Compound, Symmetry, Theory, E_form [eV atom⁻¹]
CaCu2In, "Fm-3m, no. 225", r2SCAN, -0.14
Rb3Mg2BrCl6, "P4/mmm, no. 123", r2SCAN+rVV10, -2.22
Co4Sn7Ge, Amm2, r2SCAN, 0.13
LiSrCaMg2AlN4, "P2/m, no. 10", r2SCAN, -1.04